First-principles data

We ran optB88-vdW on TiNb$_{2}$Ru$_{4}$Al (space group R-3m) and found that its mean density of states in a window of roughly ±0.4 eV centred on E$_{F}$ is 0.603 states/eV per atom. When a neutral yttrium-site vacancy (VY) (13-fold site) in Y$_{8}$CTe$_{4}$Se$_{3}$ (space group R-3m) (simulation box of 32 atoms) is calculated with HSE12s, the mean density of states in a window of roughly ±0.4 eV centred on E$_{F}$ is 0.284 states/eV per atom. We ran DFT-PBEsol on TaNbFe$_{6}$ (space group P4/mmm) and found that its mean density of states in a window of roughly ±0.4 eV centred on E$_{F}$ is 1.216 states/eV per atom, its DOS spin polarization near E$_{F}$ is -32.83 %, its highest spin moment of any atom is 1.026 μB, its MAE per atom (> 0 for easy axis) is -0.016 meV atom⁻¹, its MAE per unit volume (positive for easy-axis anisotropy) is -0.217 MJ/m³ and its orbital moment of the most magnetic element is 0.044 μB. We ran DFT (LDA) on Hf$_{2}$NbSb (space group P4/mmm) and found that its mean density of states in a window of roughly ±0.4 eV centred on E$_{F}$ is 0.701 states/eV per atom.